Computed values

[time-dependent LDA] Li4S (I4_1/amd): main peak of electron energy loss by TDDFT = 13.2 eV